Relaxed structures from a DFT study of Li on Ga's site next to S on N's site in GaN (P63mc)

They can include metastable forms and reference structures, such as a clean host or a free molecule. Learned potentials proposed many of the starting structures, and made any amorphous part.

A periodic cell (Ga77LiN77S, charge -1), relaxed in HSE06:
156
Lattice="11.1438 -2.7574 5.1846 -1.592 -8.2721 10.3692 6.3679 -5.5148 -10.3692" pbc="T T T"
N 7.961 -6.433 -8.41
Ga 6.365 -7.354 -7.788
N 6.365 -7.351 -5.838
N 9.561 -7.359 -5.833
N 12.732 -7.337 -5.8
N 4.765 -4.598 -5.845
Ga 6.375 -9.181 -5.186
Ga 7.964 -6.453 -5.23
Ga 4.778 -6.428 -5.188
Ga 11.144 -6.432 -5.186
N 7.959 -6.46 -3.278
N 6.335 -3.657 -3.295
N 6.37 -9.192 -3.231
N 9.551 -9.192 -3.224
N 12.735 -9.192 -3.241
N 15.917 -9.194 -3.234
N 4.782 -6.434 -3.243
N 11.134 -6.428 -3.223
N 3.176 -3.671 -3.246
Ga 7.947 -4.586 -2.841
Ga 4.775 -10.106 -2.593
Ga 7.96 -10.111 -2.59
Ga 11.15 -10.116 -2.6
Ga 14.323 -10.111 -2.598
Ga 6.362 -7.351 -2.597
Ga 9.548 -7.355 -2.595
Ga 12.731 -7.357 -2.599
Ga 15.911 -7.357 -2.605
Ga 4.771 -4.589 -2.555
N 4.663 -4.639 -0.672
N 6.362 -12.868 -0.634
N 4.761 -10.13 -0.64
N 7.954 -10.108 -0.635
N 11.16 -10.122 -0.643
N 14.333 -10.101 -0.643
N 3.177 -7.372 -0.635
N 6.343 -7.398 -0.642
N 9.571 -7.393 -0.636
N 12.731 -7.352 -0.643
N 11.193 -4.59 -0.636
S 7.842 -4.524 -0.606
N 3.177 -1.834 -0.637
Ga 4.768 -11.96 0.002
Ga 11.153 -11.964 -0.009
Ga 7.953 -11.946 0.002
Ga 14.331 -11.937 0.002
Ga 6.343 -9.221 -0.002
Ga 9.573 -9.23 -0.001
Ga 12.742 -9.191 -0.001
Ga 4.769 -6.394 -0.005
Ga 11.145 -6.434 0.007
Ga 14.325 -6.435 -0.003
Ga 3.178 -3.694 -0.013
Ga 1.6 -0.923 0.004
Ga 7.952 -6.639 0.079
Li 6.03 -3.482 0.143
N 11.149 -11.949 1.949
N 3.181 -9.192 1.949
N 6.366 -9.195 1.95
N 9.551 -14.7 1.952
N 4.773 -11.951 1.955
N 7.958 -11.945 1.958
N 14.332 -11.943 1.956
N 9.561 -9.197 1.953
N 12.74 -9.19 1.953
N 7.964 -6.469 1.996
N 1.592 -6.433 1.953
N 4.774 -6.44 1.959
N 11.141 -6.433 1.958
N 3.175 -3.68 1.954
N 9.583 -3.666 1.998
N 6.355 -3.671 2.082
Ga 6.368 -12.868 2.587
Ga 9.558 -12.874 2.579
Ga 12.739 -12.872 2.587
Ga 4.772 -10.107 2.582
Ga 7.961 -10.105 2.583
Ga 11.154 -10.116 2.592
Ga 14.338 -10.103 2.6
Ga 6.349 -7.358 2.612
Ga 9.564 -7.363 2.617
Ga 12.743 -7.351 2.598
Ga 3.188 -7.349 2.587
Ga 1.597 -4.593 2.591
Ga 4.793 -4.587 2.592
Ga 7.928 -4.58 2.573
Ga 11.161 -4.601 2.619
Ga 6.368 -1.86 2.59
Ga 3.197 -1.846 2.576
N 6.368 -12.863 4.546
N 9.559 -12.868 4.535
N 12.733 -12.871 4.545
N 1.611 -10.112 4.538
N 4.78 -10.098 4.526
N 7.964 -10.098 4.533
N 11.144 -10.113 4.546
N 3.183 -7.353 4.544
N 12.697 -7.354 4.546
N 1.592 -4.592 4.549
N 14.321 -15.627 4.56
N 6.361 -7.357 4.559
N 9.546 -7.358 4.562
N 4.76 -4.609 4.571
N 7.971 -4.608 4.554
N 11.147 -4.597 4.563
Ga 4.749 -11.932 5.144
Ga 7.98 -11.934 5.141
Ga 12.726 -14.705 5.187
Ga 14.32 -11.95 5.18
Ga 11.148 -11.949 5.18
Ga 3.193 -9.188 5.186
Ga 6.369 -9.194 5.189
Ga 9.557 -9.193 5.189
Ga 12.742 -9.189 5.178
Ga 1.601 -6.429 5.187
Ga 4.771 -6.437 5.196
Ga 7.954 -6.435 5.189
Ga 11.135 -6.437 5.194
Ga 3.187 -3.68 5.187
Ga 6.366 -3.679 5.152
Ga 9.546 -3.684 5.181
N 12.73 -14.704 7.141
N 7.984 -11.933 7.092
N 11.145 -11.947 7.137
N 3.179 -9.188 7.126
N 6.376 -9.199 7.132
N 9.557 -9.191 7.142
N 1.593 -6.432 7.14
N 4.777 -6.444 7.149
N 7.957 -6.438 7.144
N 11.141 -6.436 7.144
Ga 9.553 -12.863 7.774
Ga 12.738 -12.867 7.773
Ga 1.603 -10.114 7.782
Ga 4.772 -10.109 7.818
Ga 7.962 -10.105 7.777
Ga 11.149 -10.108 7.777
Ga 0.003 -7.352 7.781
Ga 3.184 -7.361 7.786
Ga 6.369 -7.366 7.789
Ga 9.55 -7.349 7.778
N 7.997 -10.066 9.733
N 11.154 -10.104 9.734
N 4.763 -9.991 9.701
N 3.166 -7.322 9.734
N 6.391 -7.341 9.738
N 9.563 -7.331 9.731
Ga 11.189 -11.944 10.375
Ga 3.199 -9.182 10.355
Ga 6.337 -9.207 10.367
Ga 9.575 -9.154 10.373
Ga 8.138 -11.841 10.45
N 11.15 -11.947 12.327
N 6.374 -9.189 12.331
N 9.557 -9.187 12.327
Ga 7.956 -10.094 12.98

A periodic cell (Ga77LiN77S, net moment 1 μB), relaxed in HSE06:
156
Lattice="11.1438 -2.7574 5.1846 -1.592 -8.2721 10.3692 6.3679 -5.5148 -10.3692" pbc="T T T"
N 7.988 -6.485 -8.416
Ga 6.374 -7.357 -7.77
N 9.551 -7.359 -5.826
N 12.722 -7.355 -5.824
N 6.366 -7.346 -5.823
N 4.748 -4.612 -5.789
Ga 6.376 -9.19 -5.192
Ga 4.769 -6.458 -5.159
Ga 7.959 -6.45 -5.169
Ga 11.129 -6.432 -5.186
N 6.388 -9.18 -3.255
N 6.365 -3.68 -3.251
N 9.552 -9.191 -3.23
N 12.726 -9.196 -3.227
N 15.886 -9.245 -3.218
N 4.774 -6.442 -3.219
N 7.955 -6.432 -3.226
N 11.116 -6.431 -3.234
N 3.183 -3.679 -3.219
Ga 14.293 -10.154 -2.584
Ga 4.784 -10.063 -2.594
Ga 7.957 -10.114 -2.591
Ga 11.133 -10.118 -2.589
Ga 6.369 -7.358 -2.579
Ga 9.536 -7.357 -2.586
Ga 12.677 -7.36 -2.581
Ga 4.778 -4.6 -2.594
Ga 7.956 -4.593 -2.598
Ga 15.72 -7.466 -2.513
N 6.479 -12.938 -0.71
N 4.772 -9.982 -0.709
N 7.962 -10.113 -0.637
N 11.144 -10.109 -0.636
N 14.32 -10.113 -0.637
N 9.554 -7.354 -0.634
N 12.727 -7.354 -0.632
N 3.166 -7.326 -0.634
N 6.388 -7.333 -0.633
N 4.787 -4.601 -0.642
N 7.966 -4.587 -0.645
N 11.146 -4.599 -0.645
N 3.201 -1.866 -0.634
Li 4.906 -11.875 -0.5
Ga 7.946 -11.97 -0.024
Ga 14.327 -11.953 -0.004
Ga 11.154 -11.948 0
Ga 3.215 -9.187 -0.019
Ga 6.346 -9.199 -0.023
Ga 9.544 -9.197 0
Ga 12.73 -9.193 0.007
Ga 4.78 -6.441 -0.01
Ga 7.966 -6.426 -0.003
Ga 11.137 -6.433 0.007
Ga 14.306 -6.427 0.025
Ga 3.194 -3.688 -0.006
Ga 6.371 -3.678 -0.004
Ga 1.613 -0.897 -0.019
S 4.74 -11.97 1.739
N 14.32 -11.938 1.934
N 3.196 -3.699 1.949
N 9.56 -3.678 1.942
N 9.561 -14.71 1.953
N 8.009 -11.953 1.953
N 11.167 -11.944 1.956
N 6.391 -9.153 1.953
N 9.552 -9.191 1.956
N 12.734 -9.186 1.957
N 3.154 -9.143 1.953
N 1.574 -6.418 1.952
N 4.781 -6.433 1.951
N 7.977 -6.417 1.954
N 11.144 -6.432 1.959
N 6.376 -3.676 1.954
Ga 6.543 -12.975 2.642
Ga 9.594 -12.869 2.589
Ga 12.753 -12.863 2.594
Ga 7.962 -10.112 2.588
Ga 11.145 -10.107 2.592
Ga 14.322 -10.111 2.603
Ga 4.77 -9.907 2.642
Ga 9.556 -7.353 2.592
Ga 12.734 -7.352 2.599
Ga 3.166 -7.313 2.586
Ga 6.389 -7.322 2.586
Ga 1.59 -4.587 2.587
Ga 4.787 -4.601 2.59
Ga 7.97 -4.587 2.589
Ga 11.153 -4.592 2.592
Ga 3.21 -1.876 2.586
Ga 6.375 -1.839 2.586
N 14.119 -15.743 4.466
N 9.558 -12.867 4.548
N 1.596 -10.113 4.548
N 7.958 -10.111 4.546
N 11.139 -10.106 4.546
N 6.367 -7.354 4.544
N 9.553 -7.352 4.548
N 3.186 -7.349 4.539
N 12.733 -7.347 4.549
N 1.597 -4.59 4.534
N 4.779 -4.597 4.545
N 7.952 -4.605 4.547
N 6.385 -12.878 4.563
N 12.737 -12.859 4.553
N 4.772 -10.093 4.563
N 11.149 -4.596 4.551
Ga 12.685 -14.67 5.21
Ga 4.772 -11.952 5.16
Ga 7.973 -11.941 5.197
Ga 11.148 -11.938 5.187
Ga 3.17 -9.178 5.201
Ga 6.377 -9.187 5.196
Ga 9.551 -9.19 5.183
Ga 12.729 -9.182 5.183
Ga 1.597 -6.426 5.176
Ga 4.775 -6.434 5.184
Ga 7.958 -6.447 5.184
Ga 11.149 -6.433 5.185
Ga 3.185 -3.682 5.188
Ga 6.364 -3.679 5.188
Ga 9.557 -3.734 5.209
N 7.96 -11.944 7.144
N 11.14 -11.947 7.141
N 3.18 -9.19 7.145
N 6.366 -9.2 7.143
N 9.548 -9.192 7.137
N 7.95 -6.458 7.135
N 1.612 -6.425 7.114
N 4.778 -6.437 7.135
N 11.139 -6.431 7.138
N 12.669 -14.705 7.153
Ga 9.548 -12.867 7.776
Ga 12.732 -12.856 7.785
Ga 1.59 -10.112 7.789
Ga 4.77 -10.117 7.772
Ga 7.962 -10.108 7.783
Ga 11.139 -10.107 7.777
Ga 0.044 -7.373 7.774
Ga 6.358 -7.364 7.776
Ga 9.553 -7.357 7.777
Ga 3.184 -7.349 7.785
N 4.781 -10.116 9.725
N 7.969 -10.105 9.738
N 11.147 -10.109 9.73
N 3.216 -7.352 9.734
N 6.374 -7.354 9.724
N 9.557 -7.35 9.729
Ga 7.965 -11.95 10.355
Ga 11.142 -11.951 10.363
Ga 3.185 -9.191 10.36
Ga 6.365 -9.189 10.355
Ga 9.564 -9.184 10.377
N 11.147 -11.968 12.301
N 6.367 -9.185 12.312
N 9.571 -9.181 12.338
Ga 7.972 -10.103 12.882

A periodic cell (Ga77LiN77S, charge +1, net moment 2 μB), relaxed in HSE06:
156
Lattice="11.1438 -2.7574 5.1846 -1.592 -8.2721 10.3692 6.3679 -5.5148 -10.3692" pbc="T T T"
N 7.989 -6.494 -8.404
Ga 6.365 -7.367 -7.761
N 9.553 -7.36 -5.821
N 12.722 -7.357 -5.825
N 6.366 -7.347 -5.822
N 4.758 -4.609 -5.811
Ga 6.377 -9.189 -5.194
Ga 4.769 -6.455 -5.167
Ga 7.961 -6.451 -5.168
Ga 11.131 -6.432 -5.18
N 6.391 -9.174 -3.257
N 6.366 -3.68 -3.255
N 15.887 -9.251 -3.221
N 9.551 -9.192 -3.229
N 12.725 -9.196 -3.23
N 4.773 -6.438 -3.226
N 7.958 -6.43 -3.228
N 11.121 -6.431 -3.232
N 3.183 -3.678 -3.227
Ga 14.289 -10.155 -2.585
Ga 7.958 -10.103 -2.592
Ga 11.134 -10.116 -2.59
Ga 4.78 -10.028 -2.605
Ga 9.54 -7.354 -2.587
Ga 12.684 -7.361 -2.582
Ga 6.37 -7.348 -2.584
Ga 4.779 -4.599 -2.598
Ga 7.957 -4.592 -2.599
Ga 15.736 -7.467 -2.534
N 6.572 -12.99 -0.715
N 4.778 -9.978 -0.717
Li 4.781 -11.855 -0.632
N 7.961 -10.105 -0.636
N 11.141 -10.109 -0.637
N 14.319 -10.111 -0.641
N 12.729 -7.354 -0.634
N 3.167 -7.325 -0.638
N 6.387 -7.328 -0.638
N 9.554 -7.349 -0.636
N 4.785 -4.595 -0.647
N 7.964 -4.585 -0.646
N 11.146 -4.598 -0.641
N 3.199 -1.854 -0.641
Ga 8.018 -11.913 0.023
Ga 11.159 -11.943 0
Ga 14.32 -11.948 -0.009
Ga 3.213 -9.183 -0.023
Ga 6.344 -9.185 -0.023
Ga 9.551 -9.182 0.001
Ga 12.73 -9.191 0.005
Ga 4.779 -6.438 -0.012
Ga 7.965 -6.423 -0.004
Ga 11.139 -6.433 0.005
Ga 14.311 -6.431 0.014
Ga 3.194 -3.698 -0.005
Ga 6.371 -3.679 -0.004
Ga 1.603 -0.989 0.026
S 4.775 -11.996 1.654
N 14.313 -11.931 1.928
N 3.16 -9.153 1.947
N 6.395 -9.155 1.947
N 4.78 -6.434 1.948
N 3.195 -3.7 1.947
N 9.557 -3.681 1.942
N 9.558 -14.709 1.955
N 8.015 -11.949 1.965
N 11.164 -11.944 1.952
N 9.553 -9.189 1.955
N 12.731 -9.183 1.954
N 1.575 -6.422 1.954
N 7.975 -6.419 1.951
N 11.144 -6.429 1.958
N 6.374 -3.676 1.952
Ga 6.551 -12.981 2.65
Ga 9.604 -12.873 2.603
Ga 12.751 -12.859 2.593
Ga 7.965 -10.1 2.6
Ga 11.146 -10.105 2.593
Ga 14.319 -10.102 2.599
Ga 4.777 -9.921 2.619
Ga 9.555 -7.352 2.592
Ga 12.733 -7.352 2.596
Ga 3.169 -7.319 2.583
Ga 6.386 -7.323 2.585
Ga 1.59 -4.592 2.587
Ga 4.786 -4.605 2.589
Ga 7.963 -4.593 2.587
Ga 11.145 -4.598 2.591
Ga 3.219 -1.885 2.6
Ga 6.371 -1.843 2.588
N 14.127 -15.744 4.469
N 12.739 -12.86 4.55
N 1.595 -10.113 4.547
N 4.774 -10.105 4.541
N 7.959 -10.112 4.549
N 11.139 -10.106 4.547
N 3.185 -7.352 4.539
N 6.364 -7.358 4.541
N 9.55 -7.355 4.547
N 12.732 -7.345 4.547
N 1.598 -4.592 4.537
N 4.777 -4.599 4.543
N 7.947 -4.611 4.544
N 6.387 -12.879 4.558
N 9.56 -12.868 4.553
N 11.143 -4.597 4.552
Ga 12.681 -14.67 5.208
Ga 4.775 -11.954 5.159
Ga 7.976 -11.941 5.201
Ga 11.151 -11.937 5.19
Ga 3.175 -9.185 5.189
Ga 6.374 -9.191 5.191
Ga 9.552 -9.192 5.187
Ga 12.729 -9.184 5.184
Ga 7.953 -6.452 5.184
Ga 1.601 -6.426 5.168
Ga 4.776 -6.435 5.181
Ga 11.14 -6.447 5.187
Ga 3.187 -3.683 5.189
Ga 6.36 -3.681 5.187
Ga 9.541 -3.742 5.211
N 12.68 -14.707 7.149
N 7.961 -11.945 7.146
N 11.142 -11.947 7.144
N 3.182 -9.192 7.138
N 6.363 -9.202 7.139
N 9.548 -9.194 7.141
N 7.949 -6.459 7.135
N 1.605 -6.427 7.126
N 4.774 -6.436 7.134
N 11.138 -6.435 7.139
Ga 0.019 -7.358 7.685
Ga 9.55 -12.868 7.776
Ga 12.734 -12.858 7.782
Ga 1.598 -10.117 7.774
Ga 4.772 -10.12 7.768
Ga 7.96 -10.108 7.781
Ga 11.139 -10.108 7.78
Ga 3.19 -7.354 7.773
Ga 6.356 -7.366 7.77
Ga 9.549 -7.359 7.777
N 4.776 -10.114 9.722
N 7.964 -10.103 9.741
N 11.143 -10.107 9.742
N 3.2 -7.357 9.728
N 6.366 -7.355 9.719
N 9.553 -7.348 9.733
Ga 7.962 -11.952 10.351
Ga 11.143 -11.955 10.354
Ga 3.192 -9.196 10.369
Ga 6.359 -9.188 10.351
Ga 9.554 -9.179 10.368
N 11.146 -11.96 12.313
N 6.359 -9.183 12.31
N 9.555 -9.172 12.358
Ga 7.947 -10.112 12.869

A periodic cell (Ga77LiN77S, net moment 1 μB), relaxed in HSE06:
156
Lattice="11.1438 -2.7574 5.1846 -1.592 -8.2721 10.3692 6.3679 -5.5148 -10.3692" pbc="T T T"
N 7.989 -6.491 -8.405
Ga 6.356 -7.359 -7.774
N 9.548 -7.361 -5.822
N 12.71 -7.354 -5.826
N 6.364 -7.348 -5.826
N 4.758 -4.609 -5.81
Ga 6.371 -9.191 -5.195
Ga 4.768 -6.453 -5.172
Ga 7.959 -6.457 -5.166
Ga 11.14 -6.438 -5.186
N 6.387 -9.18 -3.257
N 6.366 -3.68 -3.258
N 9.55 -9.194 -3.23
N 12.725 -9.198 -3.236
N 15.888 -9.242 -3.238
N 4.774 -6.439 -3.228
N 7.956 -6.435 -3.226
N 11.121 -6.433 -3.234
N 3.183 -3.677 -3.229
Ga 4.779 -10.063 -2.598
Ga 7.955 -10.106 -2.594
Ga 11.137 -10.115 -2.596
Ga 14.299 -10.148 -2.602
Ga 6.367 -7.355 -2.583
Ga 9.542 -7.356 -2.589
Ga 12.695 -7.358 -2.599
Ga 4.779 -4.6 -2.601
Ga 7.957 -4.594 -2.602
Ga 15.743 -7.462 -2.546
N 6.582 -12.99 -0.722
N 4.786 -9.98 -0.712
N 7.963 -4.585 -0.653
N 7.964 -10.103 -0.636
N 11.142 -10.109 -0.641
N 14.321 -10.112 -0.648
N 12.731 -7.354 -0.642
N 3.168 -7.328 -0.639
N 6.388 -7.327 -0.638
N 9.555 -7.349 -0.638
N 4.783 -4.595 -0.649
N 11.147 -4.598 -0.648
N 3.194 -1.852 -0.641
Li 4.652 -11.874 -0.504
Ga 8.014 -11.913 0.024
Ga 11.162 -11.945 -0.002
Ga 14.323 -11.95 -0.012
Ga 3.213 -9.196 -0.028
Ga 6.343 -9.187 -0.021
Ga 9.554 -9.182 0
Ga 12.734 -9.191 -0.002
Ga 4.778 -6.439 -0.013
Ga 7.966 -6.42 -0.005
Ga 11.143 -6.432 0
Ga 14.313 -6.431 0.009
Ga 3.191 -3.696 -0.008
Ga 6.372 -3.677 -0.005
Ga 1.588 -0.983 0.021
S 4.809 -11.972 1.736
N 11.169 -11.943 1.949
N 14.319 -11.936 1.926
N 3.164 -9.151 1.948
N 12.735 -9.185 1.95
N 4.78 -6.434 1.947
N 7.977 -6.418 1.948
N 3.194 -3.7 1.944
N 6.373 -3.677 1.948
N 9.557 -3.689 1.925
N 9.556 -14.711 1.952
N 8.026 -11.948 1.967
N 9.557 -9.189 1.954
N 6.401 -9.147 1.952
N 1.575 -6.421 1.95
N 11.148 -6.432 1.953
Ga 9.612 -12.875 2.6
Ga 12.756 -12.871 2.59
Ga 7.968 -10.099 2.6
Ga 11.15 -10.108 2.591
Ga 14.322 -10.111 2.597
Ga 4.783 -9.909 2.637
Ga 12.734 -7.352 2.593
Ga 3.168 -7.32 2.581
Ga 6.391 -7.317 2.586
Ga 9.556 -7.349 2.589
Ga 1.587 -4.59 2.584
Ga 4.788 -4.602 2.588
Ga 7.97 -4.587 2.593
Ga 11.138 -4.592 2.587
Ga 3.217 -1.884 2.598
Ga 6.378 -1.84 2.594
Ga 6.566 -12.982 2.666
N 14.221 -15.693 4.469
N 12.742 -12.869 4.544
N 1.595 -10.114 4.541
N 11.141 -10.113 4.544
N 3.182 -7.35 4.539
N 6.364 -7.359 4.542
N 9.549 -7.359 4.543
N 12.729 -7.345 4.545
N 1.595 -4.592 4.535
N 4.774 -4.6 4.541
N 7.946 -4.623 4.543
N 11.137 -4.598 4.546
N 6.396 -12.884 4.575
N 9.562 -12.869 4.551
N 4.774 -10.095 4.558
N 7.959 -10.113 4.55
Ga 12.754 -14.727 5.156
Ga 4.776 -11.954 5.154
Ga 11.162 -11.953 5.184
Ga 7.983 -11.943 5.203
Ga 3.171 -9.183 5.191
Ga 6.377 -9.187 5.195
Ga 9.555 -9.194 5.182
Ga 12.729 -9.186 5.18
Ga 1.594 -6.426 5.169
Ga 4.776 -6.434 5.178
Ga 7.956 -6.442 5.179
Ga 11.133 -6.435 5.181
Ga 3.187 -3.684 5.186
Ga 6.37 -3.677 5.173
Ga 9.533 -3.652 5.16
N 12.686 -14.711 7.132
N 7.963 -11.946 7.145
N 11.145 -11.949 7.139
N 3.178 -9.19 7.139
N 6.364 -9.201 7.139
N 9.55 -9.195 7.135
N 7.95 -6.46 7.132
N 1.598 -6.428 7.124
N 4.771 -6.438 7.132
N 11.138 -6.433 7.135
Ga -0.005 -7.35 7.694
Ga 9.554 -12.87 7.773
Ga 12.738 -12.87 7.768
Ga 1.59 -10.113 7.774
Ga 4.771 -10.119 7.766
Ga 7.961 -10.109 7.779
Ga 11.139 -10.111 7.775
Ga 3.184 -7.352 7.773
Ga 6.358 -7.364 7.769
Ga 9.549 -7.359 7.773
N 4.773 -10.114 9.717
N 7.962 -10.106 9.728
N 11.141 -10.108 9.733
N 3.2 -7.355 9.728
N 6.367 -7.354 9.715
N 9.553 -7.351 9.725
Ga 11.143 -11.954 10.352
Ga 7.963 -11.949 10.354
Ga 3.19 -9.196 10.368
Ga 6.362 -9.191 10.355
Ga 9.546 -9.185 10.373
N 11.144 -11.957 12.308
N 6.353 -9.182 12.293
N 9.542 -9.181 12.335
Ga 7.924 -10.128 12.953

A periodic cell (Ga77LiN77S, charge -1), relaxed in HSE06:
156
Lattice="11.1438 -2.7574 5.1846 -1.592 -8.2721 10.3692 6.3679 -5.5148 -10.3692" pbc="T T T"
N 7.988 -6.483 -8.415
Ga 6.364 -7.35 -7.783
N 9.545 -7.36 -5.825
N 12.708 -7.352 -5.823
N 6.363 -7.348 -5.827
N 4.749 -4.612 -5.793
Ga 6.371 -9.191 -5.192
Ga 4.768 -6.456 -5.165
Ga 7.957 -6.454 -5.168
Ga 11.136 -6.437 -5.19
N 6.384 -9.184 -3.254
N 6.364 -3.68 -3.253
N 9.55 -9.193 -3.23
N 12.725 -9.197 -3.232
N 15.886 -9.238 -3.233
N 4.774 -6.443 -3.221
N 7.953 -6.436 -3.224
N 11.115 -6.432 -3.234
N 3.182 -3.678 -3.222
Ga 4.782 -10.09 -2.584
Ga 7.954 -10.115 -2.59
Ga 11.136 -10.116 -2.593
Ga 14.302 -10.148 -2.599
Ga 6.366 -7.364 -2.578
Ga 9.538 -7.358 -2.587
Ga 12.689 -7.357 -2.596
Ga 4.777 -4.601 -2.596
Ga 7.955 -4.595 -2.6
Ga 15.732 -7.46 -2.53
N 6.476 -12.929 -0.703
N 4.78 -9.989 -0.702
N 7.965 -10.111 -0.636
N 11.146 -10.109 -0.638
N 14.321 -10.114 -0.644
N 9.554 -7.353 -0.635
N 12.728 -7.354 -0.638
N 3.166 -7.331 -0.634
N 6.388 -7.334 -0.632
N 4.785 -4.602 -0.643
N 7.965 -4.588 -0.65
N 11.146 -4.599 -0.649
N 3.197 -1.864 -0.633
Li 4.778 -11.949 -0.462
Ga 7.939 -11.97 -0.023
Ga 14.328 -11.955 -0.005
Ga 11.156 -11.95 0
Ga 3.216 -9.204 -0.024
Ga 6.342 -9.206 -0.021
Ga 9.545 -9.197 0
Ga 12.733 -9.193 0.002
Ga 4.779 -6.444 -0.01
Ga 7.965 -6.424 -0.002
Ga 11.139 -6.432 0.004
Ga 14.308 -6.427 0.019
Ga 3.19 -3.687 -0.007
Ga 6.371 -3.678 -0.003
Ga 1.597 -0.888 -0.024
S 4.774 -11.951 1.786
N 14.324 -11.941 1.932
N 3.194 -3.7 1.948
N 9.559 -3.685 1.929
N 9.559 -14.712 1.952
N 8.018 -11.952 1.956
N 11.171 -11.943 1.954
N 9.555 -9.19 1.956
N 12.737 -9.187 1.954
N 3.157 -9.143 1.953
N 6.396 -9.146 1.957
N 1.573 -6.417 1.95
N 4.78 -6.432 1.951
N 7.977 -6.416 1.951
N 11.146 -6.434 1.955
N 6.375 -3.677 1.951
Ga 9.6 -12.871 2.588
Ga 12.757 -12.873 2.594
Ga 7.963 -10.112 2.589
Ga 11.149 -10.109 2.591
Ga 14.324 -10.119 2.603
Ga 9.557 -7.35 2.591
Ga 12.733 -7.352 2.597
Ga 3.164 -7.315 2.584
Ga 6.392 -7.318 2.587
Ga 1.586 -4.586 2.585
Ga 4.788 -4.599 2.59
Ga 7.976 -4.582 2.598
Ga 11.145 -4.587 2.592
Ga 3.208 -1.875 2.586
Ga 6.38 -1.837 2.595
Ga 6.553 -12.975 2.653
Ga 4.775 -9.899 2.653
N 14.224 -15.683 4.479
N 9.558 -12.868 4.547
N 12.738 -12.868 4.548
N 1.595 -10.113 4.543
N 7.957 -10.112 4.548
N 11.14 -10.112 4.545
N 6.365 -7.356 4.545
N 9.552 -7.356 4.545
N 3.182 -7.348 4.54
N 12.729 -7.348 4.548
N 1.594 -4.591 4.534
N 4.775 -4.599 4.545
N 7.949 -4.619 4.547
N 11.143 -4.595 4.546
N 6.391 -12.882 4.576
N 4.772 -10.086 4.576
Ga 12.76 -14.727 5.159
Ga 4.773 -11.951 5.155
Ga 11.158 -11.954 5.182
Ga 7.979 -11.943 5.199
Ga 3.166 -9.177 5.202
Ga 6.378 -9.184 5.199
Ga 9.554 -9.192 5.18
Ga 12.729 -9.185 5.18
Ga 1.59 -6.427 5.179
Ga 4.775 -6.434 5.183
Ga 7.959 -6.438 5.181
Ga 11.141 -6.42 5.18
Ga 3.185 -3.682 5.185
Ga 6.373 -3.674 5.175
Ga 9.548 -3.642 5.159
N 12.676 -14.709 7.138
N 7.961 -11.945 7.144
N 11.141 -11.948 7.138
N 3.177 -9.189 7.146
N 6.366 -9.199 7.144
N 9.549 -9.194 7.133
N 7.95 -6.46 7.134
N 1.605 -6.426 7.116
N 4.775 -6.438 7.135
N 11.137 -6.43 7.135
Ga 9.551 -12.869 7.774
Ga 12.735 -12.868 7.771
Ga 1.583 -10.108 7.791
Ga 4.768 -10.117 7.771
Ga 7.962 -10.108 7.783
Ga 11.138 -10.11 7.775
Ga 0.019 -7.363 7.784
Ga 6.359 -7.362 7.776
Ga 9.552 -7.357 7.774
Ga 3.178 -7.348 7.787
N 4.778 -10.116 9.721
N 7.965 -10.107 9.728
N 11.144 -10.11 9.725
N 3.216 -7.351 9.735
N 6.375 -7.354 9.72
N 9.556 -7.353 9.724
Ga 7.964 -11.947 10.36
Ga 11.142 -11.95 10.362
Ga 3.182 -9.191 10.36
Ga 6.366 -9.192 10.361
Ga 9.555 -9.19 10.385
N 11.145 -11.964 12.3
N 6.36 -9.184 12.299
N 9.557 -9.189 12.325
Ga 7.948 -10.117 12.967
